Relaxed structures from a DFT study of these cases:
- H2 adsorbed on AlN(0001), with NH2 on three in four of the top Al atoms and NH3 on the rest, carrying the product of Mo(MeCp)(CO)2(NO) → Mo(MeCp)(CO)(NO)* + CO
- the reaction Mo(MeCp)(CO)(NO)* + H2 → Mo(MeCp)(CO)(NO)(H2) (which leaves the surface) on AlN(0001), with NH2 on three in four of the top Al atoms and NH3 on the rest, carrying the product of Mo(MeCp)(CO)2(NO) → Mo(MeCp)(CO)(NO)* + CO
- the reaction Mo(MeCp)(CO)(NO)* + H2 → MoH(CO)(NO)* + MeCpH on AlN(0001), with NH2 on three in four of the top Al atoms and NH3 on the rest, carrying the product of Mo(MeCp)(CO)2(NO) → Mo(MeCp)(CO)(NO)* + CO

They can include metastable forms and reference structures, such as a clean host or a free molecule. Learned potentials proposed many of the starting structures, and made any amorphous part.

A slab (Al48C7H43MoN61O2), relaxed in r2SCAN+rVV10 with the first 57 atoms held:
162
Lattice="10.7517 0 0 -5.3759 9.3113 0 0 0 32.5" pbc="T T F"
H 1.787 0.009 6
H -0.886 1.552 6
H 1.786 3.095 6
H 7.163 3.113 6
H 4.49 4.656 6
H 1.787 6.216 6
H 7.163 6.199 6
H -0.885 7.759 6
H 1.787 9.303 6
N 7.169 0.002 7.022
N 4.48 1.552 7.023
N 9.854 1.552 7.022
N 1.793 3.106 7.022
N 7.169 3.103 7.022
N -0.896 4.656 7.023
N 4.478 4.656 7.022
N -3.583 6.209 7.023
N 1.793 6.206 7.022
N -0.897 7.76 7.023
N 4.48 7.759 7.023
N -3.583 9.31 7.023
Al 3.621 0.063 7.587
Al 0.896 1.552 7.617
Al 6.199 1.552 7.587
Al 3.62 3.04 7.587
Al -1.755 3.167 7.587
Al 0.823 4.656 7.587
Al 6.272 4.656 7.617
Al -1.755 6.144 7.587
Al 3.62 6.271 7.587
Al 0.896 7.76 7.617
Al 6.199 7.759 7.587
Al 3.621 9.248 7.587
N 3.584 0 9.482
N 8.96 0 9.482
N 0.896 1.552 9.482
N 6.272 1.552 9.482
N -1.792 3.104 9.482
N 3.584 3.104 9.482
N 0.896 4.656 9.482
N 6.272 4.656 9.482
N -1.792 6.208 9.482
N 3.584 6.208 9.482
N -4.48 7.759 9.482
N 0.896 7.759 9.482
Al 1.792 0 10.07
Al 7.168 0 10.07
Al -0.896 1.552 10.07
Al 4.48 1.552 10.07
Al 1.792 3.104 10.07
Al 7.168 3.104 10.07
Al -0.896 4.656 10.07
Al 4.48 4.656 10.07
Al -3.584 6.208 10.07
Al 1.792 6.208 10.07
Al -0.896 7.759 10.07
Al 4.48 7.759 10.07
N 1.792 0.005 11.947
N 7.168 3.107 11.949
N 4.482 4.652 11.947
N 1.794 6.214 11.948
N -0.891 7.761 11.949
N 1.788 9.31 11.95
N -0.89 1.548 11.954
N 4.48 1.552 11.96
N 1.786 3.1 11.95
N -0.896 4.655 11.953
N 7.16 6.206 11.95
N 4.481 7.758 11.959
Al 8.953 0.001 12.565
Al 0.899 1.549 12.585
Al 6.279 1.555 12.567
Al 3.576 3.108 12.564
Al 8.96 3.098 12.563
Al 0.901 4.662 12.558
Al 6.269 4.652 12.579
Al -1.797 6.212 12.551
Al 3.585 6.198 12.565
Al -4.474 7.767 12.565
Al 0.899 7.76 12.582
Al -1.796 9.306 12.562
N -1.783 3.097 14.445
N 3.565 3.102 14.444
N 0.899 4.674 14.434
N -1.803 6.212 14.424
N 3.596 6.191 14.447
N -1.796 9.304 14.448
N 3.57 9.304 14.446
N 0.904 1.541 14.468
N 6.276 1.562 14.451
N 6.267 4.649 14.454
N -4.47 7.779 14.452
N 0.898 7.759 14.461
Al 4.475 1.553 14.968
Al -0.897 4.663 14.969
Al 7.158 6.202 15.046
Al 4.48 7.756 14.978
Al 1.811 0.009 15.1
Al 7.156 0.004 15.092
Al 9.856 1.537 15.071
Al 1.768 3.115 15.071
Al 7.18 3.113 15.094
Al 4.482 4.63 15.09
Al 1.805 6.217 15.078
Al -0.894 7.747 15.064
N 7.018 0.036 16.938
N 9.904 1.368 16.899
N 4.502 1.501 16.893
N 1.558 3.12 16.892
N 7.329 3.2 16.933
N 4.547 4.457 16.921
N -0.907 4.739 16.899
N 7.059 6.222 16.903
N 1.935 6.328 16.923
N -0.861 7.647 16.916
N 4.484 7.678 16.917
N -3.648 9.245 17.044
H 0.793 0.371 17.124
H 5.301 0.909 17.173
H 4.641 2.458 17.238
H -0.107 4.188 17.237
H -1.79 4.332 17.231
H 7.084 5.255 17.227
H -0.845 5.739 17.176
H 5.291 7.107 17.221
H 3.589 7.249 17.203
H -0.039 8.149 17.247
H -3.838 8.249 17.18
H 3.656 1.121 17.324
H -2.87 6.636 17.323
H 4.561 8.615 17.315
H 9.11 1.041 17.427
H -0.348 2.056 17.445
H 1.716 2.278 17.431
H 8.017 2.625 17.4
H 2.523 5.645 17.382
H -1.629 8.102 17.4
H 7.245 0.875 17.452
H 6.505 3.288 17.511
H 1.898 3.88 17.46
H 3.78 4.135 17.494
H 5.13 5.051 17.493
H 1.104 6.46 17.484
H 1.951 8.534 17.455
H -2.227 6.592 19.13
Mo 2.101 0.276 19.397
N 2.757 1.937 19.382
O 3.273 3.006 19.541
C 0.287 0.906 19.676
C -2.407 7.358 19.866
O 9.989 1.267 20.036
H -0.439 8.398 19.953
C -1.457 8.307 20.302
H 6.241 6.956 20.488
C -3.614 7.552 20.58
C -2.092 9.108 21.3
C -3.426 8.646 21.494
H 3.741 0.614 21.839
H 5.345 8.973 22.254
C -4.368 9.073 22.57
H 1.175 0.802 22.847
H -4.228 8.457 23.462

A slab (Al48C7H45MoN61O2), relaxed in r2SCAN+rVV10 with the first 57 atoms held:
164
Lattice="10.7517 0 0 -5.3759 9.3113 0 0 0 32.5" pbc="T T F"
H 1.787 0.009 6
H -0.886 1.552 6
H 1.786 3.095 6
H 7.163 3.113 6
H 4.49 4.656 6
H 1.787 6.216 6
H 7.163 6.199 6
H -0.885 7.759 6
H 1.787 9.303 6
N 7.169 0.002 7.022
N 4.48 1.552 7.023
N 9.854 1.552 7.022
N 1.793 3.106 7.022
N 7.169 3.103 7.022
N -0.896 4.656 7.023
N 4.478 4.656 7.022
N -3.583 6.209 7.023
N 1.793 6.206 7.022
N -0.897 7.76 7.023
N 4.48 7.759 7.023
N -3.583 9.31 7.023
Al 3.621 0.063 7.587
Al 0.896 1.552 7.617
Al 6.199 1.552 7.587
Al 3.62 3.04 7.587
Al -1.755 3.167 7.587
Al 0.823 4.656 7.587
Al 6.272 4.656 7.617
Al -1.755 6.144 7.587
Al 3.62 6.271 7.587
Al 0.896 7.76 7.617
Al 6.199 7.759 7.587
Al 3.621 9.248 7.587
N 3.584 0 9.482
N 8.96 0 9.482
N 0.896 1.552 9.482
N 6.272 1.552 9.482
N -1.792 3.104 9.482
N 3.584 3.104 9.482
N 0.896 4.656 9.482
N 6.272 4.656 9.482
N -1.792 6.208 9.482
N 3.584 6.208 9.482
N -4.48 7.759 9.482
N 0.896 7.759 9.482
Al 1.792 0 10.07
Al 7.168 0 10.07
Al -0.896 1.552 10.07
Al 4.48 1.552 10.07
Al 1.792 3.104 10.07
Al 7.168 3.104 10.07
Al -0.896 4.656 10.07
Al 4.48 4.656 10.07
Al -3.584 6.208 10.07
Al 1.792 6.208 10.07
Al -0.896 7.759 10.07
Al 4.48 7.759 10.07
N 1.789 0.004 11.949
N 1.786 3.098 11.946
N 4.486 4.655 11.943
N 1.789 6.214 11.947
N 4.481 1.549 11.959
N -0.892 1.551 11.956
N 7.169 3.107 11.95
N -0.897 4.655 11.953
N 7.164 6.207 11.953
N -0.891 7.763 11.95
N 4.482 7.76 11.959
N 1.79 9.308 11.951
Al 3.579 3.11 12.55
Al 8.954 0.002 12.567
Al 0.897 1.549 12.585
Al 6.28 1.553 12.567
Al 8.959 3.101 12.568
Al 0.9 4.657 12.555
Al 6.272 4.652 12.579
Al -1.792 6.213 12.557
Al 3.582 6.2 12.554
Al -4.473 7.765 12.57
Al 0.896 7.762 12.586
Al -1.8 9.305 12.565
N 3.576 3.112 14.42
N 0.903 4.658 14.43
N -1.788 6.214 14.431
N 3.582 6.195 14.43
N 0.9 1.544 14.47
N 6.277 1.558 14.451
N -1.785 3.103 14.455
N 6.273 4.649 14.456
N -4.472 7.771 14.461
N 0.895 7.763 14.467
N -1.807 9.308 14.452
N 3.573 9.306 14.451
Al 4.472 1.558 14.956
Al -0.888 4.664 14.984
Al 4.474 7.749 14.973
Al 1.801 0.01 15.115
Al 7.156 0.003 15.097
Al 9.856 1.542 15.071
Al 1.791 3.105 15.063
Al 7.176 3.109 15.095
Al 4.483 4.647 15.063
Al -3.577 6.201 15.057
Al 1.793 6.209 15.064
Al -0.899 7.758 15.086
N 7.048 0.025 16.942
N 9.872 1.368 16.904
N 4.443 1.605 16.866
N 1.706 3.117 16.902
N 7.293 3.182 16.938
N 4.529 4.52 16.914
N -0.82 4.726 16.922
N 7.124 6.181 16.908
N 1.871 6.268 16.926
N 4.427 7.596 16.909
N -0.878 7.7 16.941
H 0.714 0.327 17.113
N -3.716 9.218 17.055
H 4.501 2.602 17.161
H 0.029 4.224 17.237
H 7.197 5.203 17.198
H -0.782 5.724 17.202
H 5.243 7.032 17.19
H 3.537 7.102 17.155
H -3.875 8.214 17.166
H 9.031 0.971 17.304
H 5.231 1.083 17.255
H 3.598 1.21 17.283
H -1.657 4.301 17.325
H 5.355 4.935 17.328
H 1.066 6.738 17.328
H -0.095 8.271 17.261
H 1.485 2.243 17.365
H 8.019 2.631 17.373
H 2.509 3.455 17.418
H 3.759 4.924 17.433
H 1.853 5.348 17.355
H -2.846 6.624 17.378
H -1.673 8.096 17.435
H 4.47 8.501 17.373
H 7.149 0.885 17.46
H -0.522 2.062 17.544
H 1.962 8.562 17.523
H 6.49 3.199 17.554
H 6.034 6.683 19.121
Mo 2.009 0.232 19.39
N 3.459 1.27 19.512
C 0.809 1.743 19.543
H -2.1 6.712 19.713
O 4.445 1.89 19.778
O 0.059 2.599 19.811
H 2.596 4.722 19.817
H 3.215 4.312 19.869
C 6.497 7.314 19.864
H 3.847 8.083 19.867
C -2.859 7.344 20.147
C 5.822 8.231 20.693
C 4.346 8.446 20.768
H 9.471 0.188 20.902
C -2.671 8.307 21.18
C -3.938 8.869 21.512
H 3.925 7.896 21.614
H -1.729 8.57 21.637
H 1.24 0.282 22.286

A slab (Al48C7H45MoN61O2), relaxed in r2SCAN+rVV10 with the first 57 atoms held:
164
Lattice="10.7517 0 0 -5.3759 9.3113 0 0 0 32.5" pbc="T T F"
H 1.787 0.009 6
H -0.886 1.552 6
H 1.786 3.095 6
H 7.163 3.113 6
H 4.49 4.656 6
H 1.787 6.216 6
H 7.163 6.199 6
H -0.885 7.759 6
H 1.787 9.303 6
N 7.169 0.002 7.022
N 4.48 1.552 7.023
N 9.854 1.552 7.022
N 1.793 3.106 7.022
N 7.169 3.103 7.022
N -0.896 4.656 7.023
N 4.478 4.656 7.022
N -3.583 6.209 7.023
N 1.793 6.206 7.022
N -0.897 7.76 7.023
N 4.48 7.759 7.023
N -3.583 9.31 7.023
Al 3.621 0.063 7.587
Al 0.896 1.552 7.617
Al 6.199 1.552 7.587
Al 3.62 3.04 7.587
Al -1.755 3.167 7.587
Al 0.823 4.656 7.587
Al 6.272 4.656 7.617
Al -1.755 6.144 7.587
Al 3.62 6.271 7.587
Al 0.896 7.76 7.617
Al 6.199 7.759 7.587
Al 3.621 9.248 7.587
N 3.584 0 9.482
N 8.96 0 9.482
N 0.896 1.552 9.482
N 6.272 1.552 9.482
N -1.792 3.104 9.482
N 3.584 3.104 9.482
N 0.896 4.656 9.482
N 6.272 4.656 9.482
N -1.792 6.208 9.482
N 3.584 6.208 9.482
N -4.48 7.759 9.482
N 0.896 7.759 9.482
Al 1.792 0 10.07
Al 7.168 0 10.07
Al -0.896 1.552 10.07
Al 4.48 1.552 10.07
Al 1.792 3.104 10.07
Al 7.168 3.104 10.07
Al -0.896 4.656 10.07
Al 4.48 4.656 10.07
Al -3.584 6.208 10.07
Al 1.792 6.208 10.07
Al -0.896 7.759 10.07
Al 4.48 7.759 10.07
N 1.791 0.006 11.947
N 1.785 3.101 11.949
N 7.169 3.108 11.948
N 4.484 4.652 11.946
N 1.793 6.214 11.949
N -0.891 7.76 11.949
N 1.788 9.308 11.949
N -0.89 1.549 11.954
N 4.479 1.55 11.961
N -0.896 4.655 11.954
N 7.162 6.207 11.951
N 4.482 7.758 11.96
Al 8.953 0.001 12.562
Al 0.9 1.55 12.586
Al 6.281 1.555 12.563
Al 3.576 3.109 12.56
Al 8.96 3.099 12.565
Al 0.901 4.661 12.562
Al 6.27 4.653 12.579
Al -1.795 6.211 12.554
Al 3.585 6.198 12.562
Al -4.472 7.767 12.566
Al 0.897 7.76 12.584
Al -1.797 9.303 12.561
N 6.279 1.562 14.443
N -1.784 3.097 14.448
N 3.565 3.103 14.437
N 0.9 4.673 14.441
N -1.799 6.211 14.428
N 3.595 6.191 14.443
N -1.8 9.3 14.448
N 3.57 9.304 14.442
N 0.906 1.545 14.469
N 6.27 4.652 14.454
N -4.468 7.781 14.455
N 0.895 7.76 14.464
Al 4.476 1.553 14.949
Al -0.896 4.661 14.978
Al 7.164 6.204 15.05
Al 4.479 7.756 14.967
Al 1.809 0.014 15.104
Al 7.156 0.006 15.089
Al 9.856 1.537 15.067
Al 1.773 3.116 15.079
Al 7.177 3.111 15.095
Al 4.484 4.631 15.083
Al 1.804 6.218 15.078
Al -0.897 7.747 15.076
N 7.024 0.03 16.933
N 9.885 1.348 16.897
N 4.498 1.475 16.857
N 1.592 3.126 16.901
N 7.308 3.191 16.936
N 4.522 4.443 16.912
N -0.925 4.734 16.909
N 7.055 6.206 16.903
N 1.938 6.33 16.923
N -0.871 7.637 16.933
N 4.484 7.673 16.903
H 0.762 0.386 17.114
H 5.289 0.878 17.142
N -3.669 9.275 17.056
H 4.639 2.415 17.24
H -1.815 4.34 17.238
H 7.053 5.232 17.206
H -0.858 5.735 17.186
H 5.297 7.099 17.188
H 3.59 7.244 17.191
H -3.83 8.273 17.19
H 3.651 1.088 17.278
H -0.143 4.181 17.275
H -0.054 8.141 17.273
H 4.563 8.613 17.297
H 9.05 1.028 17.365
H 7.999 2.63 17.413
H 3.724 4.087 17.418
H 2.532 5.648 17.374
H -2.895 6.602 17.381
H -1.643 8.063 17.436
H 7.195 0.867 17.47
H -0.414 2.052 17.462
H 1.749 2.312 17.482
H 6.48 3.273 17.51
H 1.812 3.935 17.461
H 5.068 5.022 17.532
H 1.107 6.456 17.485
H 1.935 8.524 17.456
H 6.242 6.706 19.175
Mo 2.04 0.322 19.402
N 3.327 1.558 19.467
C 0.681 1.693 19.566
H -1.861 6.899 19.613
O 4.2 2.353 19.665
O -0.128 2.489 19.841
H 2.401 5.12 19.808
H 2.87 4.544 19.857
C -4.041 7.35 19.903
H 4.028 8.009 20.045
C -2.633 7.475 20.1
C -4.721 8.207 20.788
C 4.55 8.326 20.95
C -2.448 8.438 21.135
H 9.627 0.038 21.179
H -1.5 8.76 21.539
C -3.729 8.904 21.552
H 4.207 7.687 21.768
H 1.448 0.298 22.344

A slab (Al48C7H43MoN61O2), relaxed in r2SCAN+rVV10 with the first 57 atoms held:
162
Lattice="10.7517 0 0 -5.3759 9.3113 0 0 0 32.5" pbc="T T F"
H 1.787 0.009 6
H -0.886 1.552 6
H 1.786 3.095 6
H 7.163 3.113 6
H 4.49 4.656 6
H 1.787 6.216 6
H 7.163 6.199 6
H -0.885 7.759 6
H 1.787 9.303 6
N 7.169 0.002 7.022
N 4.48 1.552 7.023
N 9.854 1.552 7.022
N 1.793 3.106 7.022
N 7.169 3.103 7.022
N -0.896 4.656 7.023
N 4.478 4.656 7.022
N -3.583 6.209 7.023
N 1.793 6.206 7.022
N -0.897 7.76 7.023
N 4.48 7.759 7.023
N -3.583 9.31 7.023
Al 3.621 0.063 7.587
Al 0.896 1.552 7.617
Al 6.199 1.552 7.587
Al 3.62 3.04 7.587
Al -1.755 3.167 7.587
Al 0.823 4.656 7.587
Al 6.272 4.656 7.617
Al -1.755 6.144 7.587
Al 3.62 6.271 7.587
Al 0.896 7.76 7.617
Al 6.199 7.759 7.587
Al 3.621 9.248 7.587
N 3.584 0 9.482
N 8.96 0 9.482
N 0.896 1.552 9.482
N 6.272 1.552 9.482
N -1.792 3.104 9.482
N 3.584 3.104 9.482
N 0.896 4.656 9.482
N 6.272 4.656 9.482
N -1.792 6.208 9.482
N 3.584 6.208 9.482
N -4.48 7.759 9.482
N 0.896 7.759 9.482
Al 1.792 0 10.07
Al 7.168 0 10.07
Al -0.896 1.552 10.07
Al 4.48 1.552 10.07
Al 1.792 3.104 10.07
Al 7.168 3.104 10.07
Al -0.896 4.656 10.07
Al 4.48 4.656 10.07
Al -3.584 6.208 10.07
Al 1.792 6.208 10.07
Al -0.896 7.759 10.07
Al 4.48 7.759 10.07
N 1.792 0.007 11.945
N 7.163 6.202 11.946
N -0.889 7.756 11.946
N 7.162 -0.001 11.951
N -0.893 1.55 11.951
N 4.481 1.555 11.957
N 1.787 3.104 11.951
N 7.169 3.109 11.953
N -0.895 4.654 11.959
N 4.484 4.651 11.951
N 1.794 6.213 11.951
N 4.478 7.759 11.957
Al 8.953 0.003 12.564
Al 0.896 1.555 12.577
Al 6.278 1.557 12.569
Al 3.576 3.108 12.568
Al 8.959 3.097 12.569
Al 0.902 4.662 12.567
Al 6.271 4.654 12.587
Al -1.798 6.211 12.555
Al 3.585 6.198 12.565
Al -4.473 7.761 12.55
Al 0.898 7.759 12.582
Al -1.79 9.305 12.551
N -1.805 6.212 14.43
N 3.596 6.193 14.449
N -4.47 7.767 14.424
N -1.785 9.3 14.425
N 3.571 9.307 14.446
N 0.897 1.554 14.454
N 6.274 1.565 14.453
N -1.783 3.095 14.456
N 3.564 3.101 14.454
N 0.901 4.676 14.453
N 6.27 4.654 14.468
N 0.898 7.759 14.461
Al 1.804 0.006 15.046
Al 4.475 1.547 14.975
Al -0.899 4.664 14.974
Al 4.488 7.757 14.961
Al 7.154 0.005 15.086
Al 9.861 1.535 15.081
Al 1.767 3.111 15.085
Al 7.18 3.111 15.1
Al 4.483 4.633 15.092
Al 1.81 6.226 15.086
Al 7.159 6.214 15.067
Al -0.896 7.75 15.063
N 1.881 0.077 16.909
N 7.005 0.068 16.931
N 9.901 1.361 16.928
N 4.418 1.463 16.907
N 1.569 3.15 16.924
N 7.267 3.211 16.941
N 4.523 4.465 16.932
N -0.931 4.753 16.903
N 7.051 6.249 16.933
N 1.958 6.368 16.93
N -0.851 7.644 16.927
N 4.564 7.763 16.893
H 1.031 0.543 17.224
H 5.21 0.883 17.213
H 3.52 1.012 17.182
H -1.824 4.374 17.235
H 7.046 5.28 17.249
H -0.857 5.756 17.176
H 5.402 7.217 17.181
H 3.692 7.356 17.248
H -0.02 8.147 17.236
H 4.648 8.752 17.178
H 4.503 2.401 17.302
H -0.158 4.193 17.275
H -3.546 8.461 17.317
H 7.166 0.95 17.396
H 9.014 1.195 17.38
H -0.341 2.075 17.435
H 1.81 4.002 17.41
H 3.705 4.158 17.438
H 2.591 5.723 17.384
H -2.885 6.642 17.388
H -1.613 8.128 17.389
H 1.877 2.373 17.493
H 7.935 2.73 17.521
H 6.407 3.366 17.452
H 5.042 5.109 17.515
H 1.131 6.477 17.503
H 1.992 8.608 17.476
H -4.644 8.868 19.075
H 8.81 0.164 19.417
O 3.078 2.935 19.724
O -1.449 3.133 19.654
C -4.684 8.947 20.148
H 3.175 7.94 20.241
N 2.153 2.514 20.332
C -0.584 2.671 20.275
C 3.486 8.979 20.387
H -2.532 8.842 20.74
C 4.874 9.018 20.931
C -3.568 8.908 21.04
H 8.149 0.144 21.059
Mo 0.823 1.669 21.193
C 5.262 9.094 22.286
C -4.054 9.025 22.364
H 4.584 9.18 23.123
H -3.464 9.008 23.267

A slab (Al48C7H43MoN61O2), relaxed in r2SCAN+rVV10 with the first 57 atoms held:
162
Lattice="10.7517 0 0 -5.3759 9.3113 0 0 0 32.5" pbc="T T F"
H 1.787 0.009 6
H -0.886 1.552 6
H 1.786 3.095 6
H 7.163 3.113 6
H 4.49 4.656 6
H 1.787 6.216 6
H 7.163 6.199 6
H -0.885 7.759 6
H 1.787 9.303 6
N 7.169 0.002 7.022
N 4.48 1.552 7.023
N 9.854 1.552 7.022
N 1.793 3.106 7.022
N 7.169 3.103 7.022
N -0.896 4.656 7.023
N 4.478 4.656 7.022
N -3.583 6.209 7.023
N 1.793 6.206 7.022
N -0.897 7.76 7.023
N 4.48 7.759 7.023
N -3.583 9.31 7.023
Al 3.621 0.063 7.587
Al 0.896 1.552 7.617
Al 6.199 1.552 7.587
Al 3.62 3.04 7.587
Al -1.755 3.167 7.587
Al 0.823 4.656 7.587
Al 6.272 4.656 7.617
Al -1.755 6.144 7.587
Al 3.62 6.271 7.587
Al 0.896 7.76 7.617
Al 6.199 7.759 7.587
Al 3.621 9.248 7.587
N 3.584 0 9.482
N 8.96 0 9.482
N 0.896 1.552 9.482
N 6.272 1.552 9.482
N -1.792 3.104 9.482
N 3.584 3.104 9.482
N 0.896 4.656 9.482
N 6.272 4.656 9.482
N -1.792 6.208 9.482
N 3.584 6.208 9.482
N -4.48 7.759 9.482
N 0.896 7.759 9.482
Al 1.792 0 10.07
Al 7.168 0 10.07
Al -0.896 1.552 10.07
Al 4.48 1.552 10.07
Al 1.792 3.104 10.07
Al 7.168 3.104 10.07
Al -0.896 4.656 10.07
Al 4.48 4.656 10.07
Al -3.584 6.208 10.07
Al 1.792 6.208 10.07
Al -0.896 7.759 10.07
Al 4.48 7.759 10.07
N 1.789 0.004 11.949
N 1.786 3.098 11.946
N 4.486 4.655 11.943
N 1.789 6.214 11.947
N 4.481 1.549 11.959
N -0.892 1.551 11.956
N 7.169 3.107 11.95
N -0.897 4.655 11.953
N 7.164 6.207 11.953
N -0.891 7.763 11.95
N 4.482 7.76 11.959
N 1.79 9.308 11.951
Al 3.579 3.11 12.55
Al 8.954 0.002 12.567
Al 0.897 1.549 12.585
Al 6.28 1.553 12.567
Al 8.959 3.101 12.568
Al 0.9 4.657 12.555
Al 6.272 4.653 12.579
Al -1.792 6.213 12.557
Al 3.581 6.2 12.554
Al -4.473 7.765 12.57
Al 0.896 7.762 12.586
Al -1.8 9.305 12.565
N 3.576 3.112 14.42
N 0.902 4.658 14.43
N -1.788 6.214 14.432
N 3.582 6.195 14.43
N 0.899 1.544 14.469
N 6.277 1.557 14.45
N -1.785 3.103 14.455
N 6.273 4.649 14.456
N -4.472 7.771 14.461
N 0.895 7.763 14.467
N -1.807 9.308 14.452
N 3.573 9.306 14.451
Al 4.472 1.557 14.956
Al -0.888 4.664 14.984
Al 4.474 7.75 14.973
Al 1.801 0.01 15.115
Al 7.156 0.003 15.097
Al 9.856 1.542 15.07
Al 1.791 3.104 15.063
Al 7.175 3.109 15.095
Al 4.482 4.647 15.063
Al -3.577 6.201 15.057
Al 1.793 6.209 15.065
Al -0.899 7.758 15.086
N 7.049 0.025 16.942
N 9.873 1.37 16.904
N 4.444 1.604 16.866
N 1.712 3.12 16.902
N 7.291 3.182 16.939
N 4.523 4.522 16.915
N -0.82 4.727 16.922
N 7.123 6.181 16.908
N 1.872 6.265 16.927
N 4.427 7.597 16.908
N -0.878 7.7 16.941
H 0.715 0.329 17.113
N -3.715 9.218 17.054
H 4.5 2.599 17.163
H 0.028 4.227 17.24
H 7.194 5.203 17.199
H -0.783 5.726 17.201
H 5.243 7.033 17.19
H 3.537 7.104 17.155
H -3.875 8.214 17.166
H 9.032 0.973 17.304
H 5.233 1.082 17.253
H 3.6 1.206 17.282
H -1.657 4.303 17.326
H 5.351 4.93 17.331
H 1.071 6.74 17.331
H -0.095 8.269 17.262
H 1.486 2.249 17.369
H 8.019 2.633 17.373
H 2.526 3.449 17.406
H 3.755 4.942 17.424
H 1.844 5.343 17.351
H -2.849 6.625 17.38
H -1.673 8.094 17.436
H 4.471 8.502 17.373
H 7.15 0.886 17.459
H -0.521 2.063 17.545
H 1.963 8.563 17.524
H 6.49 3.197 17.556
H 6.032 6.685 19.126
Mo 2.008 0.231 19.39
N 3.456 1.274 19.51
C 0.814 1.746 19.542
H -2.101 6.711 19.716
O 4.44 1.895 19.778
O 0.07 2.608 19.81
C 6.496 7.316 19.868
H 3.846 8.081 19.878
C -2.86 7.345 20.15
C 5.823 8.235 20.697
C 4.347 8.453 20.774
H 9.474 0.196 20.897
C -2.67 8.31 21.181
C -3.936 8.872 21.514
H 3.928 7.913 21.628
H -1.727 8.572 21.637
H 1.244 0.287 22.287

A slab (Al48CH37MoN61O2), relaxed in r2SCAN+rVV10 with the first 57 atoms held:
150
Lattice="10.7517 0 0 -5.3759 9.3113 0 0 0 32.5" pbc="T T F"
H 1.787 0.009 6
H -0.886 1.552 6
H 1.786 3.095 6
H 7.163 3.113 6
H 4.49 4.656 6
H 1.787 6.216 6
H 7.163 6.199 6
H -0.885 7.759 6
H 1.787 9.303 6
N 7.169 0.002 7.022
N 4.48 1.552 7.023
N 9.854 1.552 7.022
N 1.793 3.106 7.022
N 7.169 3.103 7.022
N -0.896 4.656 7.023
N 4.478 4.656 7.022
N -3.583 6.209 7.023
N 1.793 6.206 7.022
N -0.897 7.76 7.023
N 4.48 7.759 7.023
N -3.583 9.31 7.023
Al 3.621 0.063 7.587
Al 0.896 1.552 7.617
Al 6.199 1.552 7.587
Al 3.62 3.04 7.587
Al -1.755 3.167 7.587
Al 0.823 4.656 7.587
Al 6.272 4.656 7.617
Al -1.755 6.144 7.587
Al 3.62 6.271 7.587
Al 0.896 7.76 7.617
Al 6.199 7.759 7.587
Al 3.621 9.248 7.587
N 3.584 0 9.482
N 8.96 0 9.482
N 0.896 1.552 9.482
N 6.272 1.552 9.482
N -1.792 3.104 9.482
N 3.584 3.104 9.482
N 0.896 4.656 9.482
N 6.272 4.656 9.482
N -1.792 6.208 9.482
N 3.584 6.208 9.482
N -4.48 7.759 9.482
N 0.896 7.759 9.482
Al 1.792 0 10.07
Al 7.168 0 10.07
Al -0.896 1.552 10.07
Al 4.48 1.552 10.07
Al 1.792 3.104 10.07
Al 7.168 3.104 10.07
Al -0.896 4.656 10.07
Al 4.48 4.656 10.07
Al -3.584 6.208 10.07
Al 1.792 6.208 10.07
Al -0.896 7.759 10.07
Al 4.48 7.759 10.07
N 1.79 0.003 11.948
N -0.894 1.548 11.95
N 1.786 3.103 11.947
N 7.166 6.202 11.948
N -0.89 7.756 11.949
N 4.482 1.556 11.955
N 7.17 3.11 11.952
N -0.896 4.655 11.959
N 4.487 4.655 11.951
N 1.792 6.213 11.951
N 4.477 7.758 11.958
N 1.788 9.309 11.951
Al -1.79 9.308 12.543
Al 8.953 0.002 12.57
Al 0.892 1.555 12.573
Al 6.281 1.556 12.564
Al 3.576 3.112 12.557
Al 8.961 3.096 12.57
Al 0.901 4.661 12.565
Al 6.274 4.655 12.589
Al -1.798 6.21 12.563
Al 3.583 6.2 12.569
Al -4.477 7.754 12.555
Al 0.899 7.76 12.585
N 0.897 1.551 14.449
N 6.274 1.565 14.445
N 3.564 3.108 14.435
N 0.9 4.668 14.447
N -1.8 6.212 14.448
N -4.475 7.756 14.433
N -1.787 9.309 14.421
N -1.778 3.092 14.454
N 6.276 4.656 14.47
N 3.588 6.193 14.454
N 0.892 7.76 14.466
N 3.57 9.307 14.453
Al 1.801 0.002 15.018
Al 4.469 1.556 14.951
Al -0.895 4.661 14.977
Al 4.48 7.755 14.98
Al 7.15 0.01 15.101
Al 9.864 1.532 15.096
Al 1.775 3.104 15.076
Al 7.18 3.11 15.093
Al 4.484 4.637 15.084
Al 1.796 6.218 15.086
Al 7.162 6.211 15.098
Al -0.901 7.765 15.056
N 6.979 0.014 16.928
N 9.862 1.322 16.93
N 4.541 1.649 16.868
N 1.588 3.101 16.911
N 7.359 3.177 16.932
N 4.546 4.441 16.921
N -0.867 4.535 16.914
N 7.031 6.162 16.941
N 1.953 6.286 16.929
N -0.993 7.747 16.926
N 4.5 7.7 16.915
N -3.591 9.248 16.887
H 4.877 2.62 17.05
H -0.108 3.853 17.124
H -3.872 8.301 17.127
H 0.981 0.489 17.191
H 5.246 0.977 17.217
H -1.789 4.168 17.211
H 5.257 7.07 17.222
H 3.589 7.351 17.239
H 8.004 2.519 17.348
H 7.135 5.204 17.265
H 2.667 5.687 17.325
H -1.473 6.936 17.292
H 4.654 8.644 17.282
H 9.029 0.934 17.353
H 1.819 3.934 17.434
H -0.656 5.375 17.435
H -0.078 7.822 17.354
H 7.101 0.807 17.539
H 3.673 1.669 17.471
H 1.797 2.311 17.51
H 3.755 4.143 17.472
H 5.137 5.043 17.479
H 1.814 8.487 17.454
H -0.433 1.934 17.59
H 6.579 3.303 17.561
H 1.207 6.351 17.605
H -3.305 6.737 17.671
Mo -1.974 9.197 18.461
H -2.77 7.908 19.258
N -0.548 9.276 19.532
C 2.39 1.113 19.581
O 5.858 0.098 20.122
O 1.74 1.86 20.196
